Compound  Space group  Case  Theory  Result
ordered PtS1.75Te0.25  #160  constrained to the Mo4S7Te lattice  r²SCAN  calculated band gap 0.51 eV
Ir3P3I5Cl  #157  -  vdW-DF2  volume 28.1 Å³/atom